HSE06 ΔSCF on r2SCAN geometries gives a metal with a share of the trapped electrons at an O vacancy holding one H (charge -1; with two electrons trapped on metals) in In-Ga-Zn oxide (amorphous, 1:2:1 metal atomic ratio) (remark: not checked against measurements; a learned potential made the glass; some sites may ionize in a larger cell; most sites are probably less stable than at charge +1) a 1σ width of the Zn 2p core-level shift (CLS) distribution for the 7 sites where that species is Zn of 0.22 eV.
r2SCAN ΔSCF predicts that the metal atom (of those within 4 Å) whose 1s level changes most at an O vacancy (charge +2) in amorphous oxide of Ga and Zn in the atomic ratio 5:1 (remark: not checked against measurements; a learned potential made the glass; most sites include a lasting rearrangement of the glass) has a 1σ width of the Zn 2p core-level shift (CLS) distribution for the 7 sites where that species is Zn of 0.44 eV.
r2SCAN ΔSCF predicts that the metal atom (of those within 4 Å) whose 1s level changes most at interstitial H (charge +1) in In-Ga-Zn oxide (amorphous, 3:1:1 metal atomic ratio) (remark: not checked against measurements; a learned potential made the glass; some sites include a lasting rearrangement of the glass) has a 1σ width of the Zn 2p core-level shift (CLS) distribution for the 6 sites where that species is Zn of 0.09 eV.